First-principles data

SrPtAgGa2 in Cmme
functional: DFT-PBEsol
mean density of states in a window of roughly ±0.4 eV centred on E_F: 0.521 states/eV per atom

alpha-Cu3V2O8 in P-1, Ru substituting for Cu (5-fold site), 1 in 6
functional: DFT-r2SCAN
remark: doubtful: two programs disagree under PBEsol
total spin moment m_s of the cell: 5 μ_B

tantalum chromium tungsten nitride (Ta₄Cr₃WN₄) in I4mm, tetragonal
functional: DFT-PBEsol
bulk elastic modulus: 329 GPa

RuAgO4 in I41/a
functional: AM05
mean density of states in a window of roughly ±0.4 eV centred on E_F: 0.504 states/eV per atom

scandium ruthenium cobalt phosphide (ScRuCoP₂) in I4̄m2, tetragonal, (100) slab, 3.8 Å thick film
functional: PBEsol+DMFT
largest long-lived d-shell local moment in the paramagnetic state: 0.157 μ_B
max. instantaneous d moment: 1.470 μ_B
quasi-particle mass in units of the bare band mass: 1.187

Pb₄AsI₅(100) surface in C2/m, monoclinic, 9.6 Å thick film
functional: DFT-r2SCAN
electron affinity: 3.86 eV

ZrRuAl in Cmcm, neutral Ru vacancy, 36-atom cell
functional: DFT-r2SCAN
average outward displacement of the defect's nearest neighbors: 0.031 Å
maximum host-atom displacement: 0.104 Å

magnesium iron phosphide (Mg₂Fe₃P) in R3̄m, rhombohedral
functional: r2SCAN-L
remark: not the ground state
mean density of states in a window of roughly ±0.4 eV centred on E_F: 0.679 states/eV per atom
spin polarization ratio near the Fermi energy: -42.58 %
largest on-site spin moment: 1.934 μ_B

tantalum silicide (Ta₃Si₂) in P4/mbm, tetragonal, Hᵢ (q = 0) center, 30 atoms per supercell
functional: DFT-HSE06
mean density of states in a window of roughly ±0.4 eV centred on E_F: 0.412 states/eV per atom

CuAsSe₂ in Pnma, orthorhombic, sheet, 1L
functional: r2SCAN+rVV10
electron affinity: 4.52 eV

TiAu intermetallic, (100) film, approx. thickness 14 Å, Pt instead of the outermost Au
functional: DFT-r2SCAN
calculated bandgap: 0.00 eV

Zr₄FeAg intermetallic in P4/mcc, tetragonal, (110) slab, 9.2 Å thick film
functional: DFT-r2SCAN
mean density of states in a window of roughly ±0.2 eV centred on E_F: 1.005 states/eV per atom

mercury zinc sulfide (HgZn₃S₄) in P4̄3m, cubic, As_S center, 1 out of 16
functional: DFT-r2SCAN
calculated largest spacing between adjacent energy levels near the Fermi level: 1.400 eV
calculated occupied-unoccupied gap: 0.000 eV

yttrium hafnium phosphide (Y₂HfP₃) in I4/mmm, tetragonal, (100) slab, 11.6 Å thick film
functional: HSE03
remark: doubtful: it includes the strain energy of another functional's geometry
surface formation energy: 1.50 J/m²

LaCoNiAs2 in I-4m2
functional: DFT-r2SCAN
mean density of states in a window of roughly ±0.2 eV centred on E_F: 0.639 states/eV per atom
spin polarization ratio near the Fermi energy: -37.79 %
largest on-site spin moment: 1.269 μ_B

Zn₃AsPO₈ in P1, triclinic
functional: DFT-r2SCAN
theoretical density: 4.719 g cm⁻³
⟨d_NN⟩: 1.702 Å
a-axis lattice constant: 5.086 Å
b-axis length: 5.121 Å
lattice parameter c: 6.590 Å
average distance between P and its 4 nearest neighbours: 1.544 Å